compound	space group	functional	remark	result
Tb₃ONSe₂	No. 12	HSE	4f levels left out	calculated band gap 2.9 eV
AcRhTeO₆	No. 149	r²SCAN shifted to the HSE06 gap	-	direct absorption edge (α = 1 μm⁻¹) 4.08 eV; calculated blueshift of the absorption onset from the bandgap 0.31 eV; direct absorption edge (α = 10 μm⁻¹) 4.26 eV; direct absorption coefficient at 589 nm 0.00 per μm; ideal solar conversion efficiency of a 0.5 micron thick PV cell without phonon-assisted absorption 0.0 %
Sr₂MnSn₂O₈	No. 12	r²SCAN+U shifted to the HSE06 gap	-	direct absorption edge (α = 1 μm⁻¹) 4.41 eV; calculated blueshift of the absorption onset from the bandgap 0.25 eV; direct absorption edge (α = 10 μm⁻¹) 4.64 eV; direct absorption coefficient at 589 nm 0.00 per μm; ideal solar conversion efficiency of a 0.5 micron thick PV cell without phonon-assisted absorption 0.0 %
Ba₂Pd₃AuSb₄	No. 115	r²SCAN+rVV10	-	Ba 5p electron count per atom (filled states) 6.0; EF-referenced center of mass of the occupied Ba 5p partial DOS -13.47 eV; Pd 4d electron count per atom (filled states) 9.4; EF-referenced center of mass of the occupied Pd 4d partial DOS -3.16 eV; Au 5d electron count per atom (filled states) 9.7; EF-referenced center of mass of the occupied Au 5d partial DOS -4.85 eV